[r2SCAN] Mn6GeSi (P4/mmm): unscreened Drude plasma energy = 1.89 eV, lowest of the three principal unscreened plasma energies = 1.80 eV, lowest plasmon frequency = 18.05 eV, αs (opaque sample) = 42 %, daylight transmittance of a 10 nm film = 19 %, width of the hyperbolic frequency range = 0.00 eV
[r²SCAN+rVV10] C14H13N3O2 (P-1): number of electrons in occupied 2p states per C atom = 2.7, centroid of the occupied C 2p PDOS (E_VBM = 0) = -4.83 eV, number of electrons in occupied 1s states per H atom = 0.7, centroid of the occupied H 1s PDOS (E_VBM = 0) = -5.35 eV, number of electrons in occupied 2p states per O atom = 4.5, centroid of the occupied O 2p PDOS (E_VBM = 0) = -3.59 eV
[r²SCAN+rVV10] Y2ZrSb3 (I4/mmm): avg. Bader charge (Y) = 1.69 e, avg. Bader charge (Zr) = 1.57 e, avg. Bader charge (Sb) = -1.65 e
[r2SCAN] antiperovskite Co3GaN: Js = 0.73 T, spin polarization at the Fermi level = -48 %
[r²SCAN+rVV10] Rb3Y2InS6 (C2/m): energy above the convex hull = 42 meV atom⁻¹, cohesive energy = 4.50 eV/atom, density = 3.89 g/cm^3
[r²SCAN+rVV10] C13H13ClO5 (C2): theoretical minimum direct energy gap = 3.26 eV
[r2SCAN] TaV2Mo6 (P-1): resistivity × MFP, worst axis = 9.74 ×10⁻¹⁶ Ω m²
[r2SCAN] BiCu2O2(PO4) (Pnma): E(VB) − E(VB−1) in the spin channel of the valence-band maximum = 0.00 eV
[r2SCAN] Hf2CAs (R3m): CIELAB lightness L* = 69, CIE 1976 a* coordinate = -1, CIE b* = -2, C*ab = 3
[r²SCAN+rVV10] K2TeCl5 (Cmcm): unscreened Drude plasma energy = 2.27 eV, lowest of the three principal unscreened plasma energies = 0.02 eV, lowest plasmon frequency = 2.52 eV, threshold photon energy ħω_ib for interband absorption = 8.21 eV, width of the transparency window above the plasmon = 5.69 eV, αs (opaque sample) = 68 %
[r2SCAN] CdSnP14 (Pnma): C44 = 19.4 GPa, C55 = 12.7 GPa, C66 = 6.8 GPa
[r2SCAN] Y2RhIrZn (Imm2): unscreened Drude plasma energy = 4.11 eV, lowest of the three principal unscreened plasma energies = 3.45 eV, lowest plasmon frequency = 12.36 eV, αs (opaque sample) = 46 %, daylight transmittance of a 10 nm film = 33 %, width of the hyperbolic frequency range = 0.00 eV